Calculated properties

At the r2SCAN level, the C15 Laves phase TaV2 (1 0 0) surface (outermost layer a half layer of V, subsurface Ta) shows a direction-averaged surface stress (tensile positive) of 2.9 N/m.